Computed values

According to r2SCAN meta-GGA, melilite-type Sr2CuSi2O7 has a total magnetic moment per atom of 0.00 μB per atom.
At the r2SCAN+rVV10 level, monoclinic BaSn2O2(OH)2 (P2_1/m) shows a formation energy of -1.76 eV atom⁻¹.
At the DFT (PBEsol) level, the tetragonal TaNi6Ga (1 1 2) surface (P4/mmm) (treated as non-magnetic) shows a work function of 5.07 eV.
According to r2SCAN meta-GGA, tetragonal Hf5Au3 (P4/mmm) (remark: the magnetic order is undecided) has a maximum magnetic moment on an individual atom of 0.39 Bohr magnetons, a saturation magnetization of 0.00 T, an abs(P(EF)) of 0.00 % and an energy of the lowest non-ferromagnetic order relative to the ferromagnetic state of 0.0 meV per magnetic atom.